An N atom (in C4H13N2Si; bonded to 2 C and Si; one of 2 alike) of the adsorbed product of the step Si-H* + SiH(NMe2)3 → Si-SiH(NMe2)2* + HNMe2 on hydrogen-passivated Si(100)-2×1 surface with a single H on every dimer atom (θ = 0.85 nm⁻²) was studied in HSE06 ΔSCF on r2SCAN+rVV10 geometries (remark: its lab check passed, but had no case like this; the product may have lower forms), where its N 1s core ionization energy (relative to the vacuum level of the surface with no adsorbate, calibrated using one experimental peak) equals 402.89 eV.
gaseous MoCl4(NEtMe)⁺ (singlet, cation of: tetrachloro(ethylmethylamido)molybdenum) was studied in ωB97M-V//ωB97X-D3(BJ) (remark: the ion is at best metastable), where its E$_{el}$(S = 1) − E$_{el}$(S = 0) equals 0.32 eV.
Within HSE06 on r2SCAN geometries, a Ga atom (bonded to 4 O; 2.32 Å from the defect) at interstitial H (charge +1; as a hydroxyl; nearest metals Ga at 2.3 Å, Zn at 2.5 Å, Zn at 2.6 Å, Ga at 2.6 Å and Zn at 2.8 Å) in InGaZnO$_{4}$ quenched into the amorphous state at 270 K ps⁻¹ (remark: such values missed their lab check; a learned potential made the glass; includes a lasting rearrangement of the glass) is found to have a ⁷¹Ga quadrupole coupling constant (C_Q) of 13.0 MHz.
pseudomorphic Ru on bare MgO(100) was studied in r2SCAN+rVV10 (remark: this method missed its lab check on wetting), where its formation energy per atom of monolayer 1 relative to the unstrained bulk metal (negative = wetting) equals 3.12 eV, its formation energy per atom of monolayer 2 relative to the unstrained bulk metal equals -0.38 eV, its formation energy per atom of monolayer 3 relative to the unstrained bulk metal equals 0.81 eV, its formation energy of the first monolayer per unit area, from the bulk metal and the bare substrate equals 5.68 J m⁻² and its energy released per atom on forming the first monolayer from free gas-phase atoms (positive if exothermic) equals 3.55 eV.
Within ωB97M-V/SMD//B3LYP-D4, the fifth intermediate in the aqueous cleavage of the Si-N bond of Si(NH2)3-NHSiF3 (a cluster model of silicon nitride) by water (helped by H3PO4) (3 further explicit waters, etchant at 1 mol/L, associative path; at this point: adduct) is found to have a Wiberg bond order (WBO) of the silicon–nitrogen bond to the leaving group of 0.37, an IAO atomic charge at the Si centre of 1.74 e, an IAO atomic charge on the departing N atom of -0.99 e and a Si-O Wiberg bond order (new bond) of 0.69.
Li-Ga co-doped h-BN-like ZnO (4.17% Li, 4.17% Ga of cation sites), constrained to be planar (stress-free, Zn$_{44}$Li$_{2}$Ga$_{2}$O$_{48}$ SQS supercell, one configuration) was studied in DFT-LDA (remark: not checked against measurements), where its ΔE relative to wurtzite equals 110.5 meV per formula unit.
Within r2SCAN+rVV10//rev-vdW-DF2, the reaction H2O* → OH* + H* on Al/Ni-terminated NiAl(110) (remark: the same calculation in rev-vdW-DF2 missed its lab check) is found to have an intrinsic activation energy of the surface step, from the adsorbed reactant of 0.60 eV and an E$_{TS}$ relative to the gas-phase reactant of -0.04 eV.
A Zn atom (bonded to 3 O; to 4 O without the defect; 2.80 Å from the defect) at an O vacancy holding one H (charge +1; as H on metal; the missing O was bonded to 4 Zn; nearest metals Zn at 1.9 Å, Zn at 2.0 Å, Zn at 2.0 Å, Zn at 2.8 Å and Zn at 3.1 Å) in amorphous indium-zinc oxide (1:5 In:Zn) was studied in r²SCAN (remark: such values missed their lab check; a learned potential made the glass), where its ⁶⁷Zn quadrupole coupling constant (C_Q) equals 53.4 MHz and its electric field gradient asymmetry parameter equals 0.26.
Within r2SCAN+rVV10, a Ti atom (bonded to 4 I, and to O of the surface) of intact adsorbed TiI4 on (101)-oriented α-cristobalite SiO$_{2}$ with a single-silanol surface concentration of 4.9 × 10¹⁴ cm⁻² (θ = 0.61 nm⁻²) is found to have a distance from Ti to its nearest bonded I neighbour of 2.58 Å, a max. Ti-I bond distance of 2.64 Å, a titanium–oxygen bond distance to the surface of 2.26 Å and a z − z(top heavy atom of the adsorbate-free surface) of 2.2 Å.
Within r²SCAN, a K$_\text{i}$ center in baddeleyite-type hafnia (remark: this charge state isn't settled) is found to have a Bader charge of the K atom in charge state +1 of 0.69 e and a Bader charge of the K atom in charge state -1 of 0.56 e.
An O atom (bonded to 2 In and 1 Ga at 1.86 to 2.13 Å) (the lower in coupling of 2 such) in amorphous In-Ga oxide (In:Ga = 2:1) (defect-free, quenched sample 1) was studied in r2SCAN with semicore states (remark: such values missed their lab check; a learned potential made the glass), where its ¹⁷O quadrupolar coupling constant C_Q equals 4.58 MHz.
gaseous ZrOI (name: iodooxozirconium) was studied in ωB97X-D3(BJ), where its vibrational wavenumber in the harmonic approximation (mode 1 out of 3, lowest first) equals 136 cm-1, its vibrational wavenumber in the harmonic approximation (mode 2 out of 3, lowest first) equals 251 cm-1 and its vibrational wavenumber in the harmonic approximation (mode 3 out of 3, lowest first) equals 998 cm-1.
Within DD-RSH-CAM, a Ti$_\text{Ge}$ center in rutile germania (remark: a charge may not be stable; this method missed its lab check) is found to have a q$_{max}$ (stable charge states) of 2 e.
hydroxylated anatase-phase TiO$_{2}$(001), 4.7 terminal OH per nm², after adsorbing 4.7 HCl per nm² (in-plane supercell area: 1.28 nm2) was studied in r2SCAN+rVV10, where its Q$_{Bader}$ (mean, before modification) of surface Ti that ends up bonded to 1 added Cl equals 2.31 e, its mean Bader charge of surface Ti bonded to 1 added Cl, after modification equals 2.34 e, its average initial length of the Ti–O back bonds left unbroken by the modification, for surface Ti atoms that bond to 1 added Cl equals 1.911 Å and its mean Ti–O back-bond length after modification, intact back bonds of surface Ti bonded to 1 added Cl equals 1.948 Å.
Within harmonic transition-state theory on RPBE//rev-vdW-DF2, O abstraction from O$_{3}$* to give O$_{2}$* and O* on Ru(0001) bearing 1.3 PhEt per nm² (1.59 nm² cell, PhEt: ethylbenzene) (remark: an adsorbed state may be short-lived; no saddle, as the path falls straight to the products; may be too fast, as any rise to the separated fragments isn't counted; a reactant or product has no intact minimum) is found to have a log10 of the site-normalized backward rate constant in s⁻¹ at unit coverages, 300 °C of -14.9.
Within GGA-PBEsol, polar orthorhombic (Pca21) HfO2 with Ta on 12.5% of the cation sites and N on 6.25% of the anion sites (stress-free, one quasi-random Hf28Ta4O60N4 cell, single domain, axis 1 the long one and 3 along the polarization as counted from fluorite) (remark: not checked against measurements) is found to have a piezoelectric charge constant d33 of -1.2 pm/V, a piezoelectric charge constant d31 of -3.3 pm/V, a piezoelectric charge constant d32 of -1.9 pm/V, a piezoelectric charge constant d15 of -3.4 pm/V, a piezoelectric charge constant d24 of 8.0 pm/V and a film piezoelectric modulus d33,f under substrate clamping, along c of -2.80 pm/V.
Within CCSD(T)//ωB97X-D3(BJ), the electron-induced heterolytic cleavage GaBr$_{2}$ → GaBr⁺ + Br⁻ in the gas phase (remark: not checked against measurements) is found to have a minimum energy thermochemically required for the reaction at 0 K of 7.84 eV.
The initial uptake of MoCl5 after the inhibitor (dimethylamino)trimethylsilane (100 Pa; a layer with a one-molecule gap in each cell wherever it stays) on bare Mo(110) versus 4H-SiC(0001), with one OH on each top Si atom (precursor partial pressure 10 Pa) was studied in transition-state theory on rev-vdW-DF2//r2SCAN+rVV10 (no better than guessing on published processes) (remark: this method missed its lab check on sticking probabilities; first steps on ideal surfaces, not a film's selectivity; this approach missed its lab check on selectivity; uptake on Mo(110) may be too high; uptake on hydroxylated SiC may be too high), where its decades of uptake selectivity, Mo(110) over hydroxylated SiC, at 250 °C equals 9.4, its decades of uptake selectivity, Mo(110) over hydroxylated SiC, at 400 °C equals 8.7 and its decades of uptake selectivity, Mo(110) over hydroxylated SiC, at 550 °C equals 8.2.
Within r2SCAN+rVV10, one Au atom adsorbed on a freestanding 1H-MoS$_{2}$ monolayer bearing one upper-surface V_S, at 2% biaxial tension (adsorption minimum, atom coming from beneath the sheet) is found to have an atoms-in-molecules (AIM) charge on Au of 0.10 e, a μ_Au (Hirshfeld) of 0.03 Bohr magnetons, a net spin moment of 1 Bohr magnetons and a shortest Au-S distance of 2.24 Å.
Within HSE, La on Zr's site in HfZrO4 [P21] (an ordered alloy) (remark: a charge may not be stable; not checked against measurements) is found to have a zero-phonon line energy E$_{ZPL}$ for capture of an electron by the defect with charge 0 of 5.01 eV, a reorganization energy for electron capture by the q = 0 defect of 1.52 eV, a mean phonon energy E$_{ph}$ for capture of an electron by the 0 charge state of 72 meV, a HR factor S, lower limit (e⁻ capture, charge state 0) of 21.2, a configuration-coordinate crossing-point barrier for electron capture by the 0 charge state of 2.00 eV and a photoluminescence peak energy for radiative recombination of a conduction-band electron with the defect in charge state 0 of 3.48 eV.
Within HSE, a Si$_\text{N}$ center in aluminum nitride (net spin moment: 3 μB for charge +2, 2 μB for charge +1) (remark: the spin is unsure) is found to have a mass-weighted structural difference ΔQ = (Σ m$_{i}$ ΔR_i²)^½ between charge states +2 and +1 of 1.49 amu^½ Å and a maximum ionic displacement between the +2 and +1 charge states of 0.14 Å.
Within non-spin-polarized r2SCAN+rVV10//rev-vdW-DF2, the reaction MoCp(CO)* → Mo(Cp)* + CO* on Mo(111) (remark: the same calculation in rev-vdW-DF2 missed its lab check; these minima needn't be the lowest) is found to have a forward reaction barrier relative to the local minimum directly before the TS of 0.044 eV and a barrier of the reverse reaction from the nearest minimum on the product side of the transition state of 0.730 eV.
the gas-phase dissociative ionization e⁻ + ZrCp(NMe2) → Zr(NMe2) + Cp⁺ + 2 e⁻ was studied in ωB97M-V//ωB97X-D3(BJ) (remark: not checked against measurements; a ground state's spin is unsure), where its minimum energy thermochemically required for the reaction at 0 K equals 12.69 eV.
Within B3LYP-D4/C-PCM, the first intermediate in the aqueous cleavage of the Si-N bond of Si(OH)3-NH2 (a cluster model of silicon nitride) by F⁻ (3 further explicit waters, etchant at 1 mol/L, associative path; at this point: adduct) is found to have a Si–N_LG distance (LG: leaving group) of 1.747 Å, an internuclear separation R(Si–F) of the new bond of 1.767 Å and a ∠(new bond, bond to LG) of 89 deg.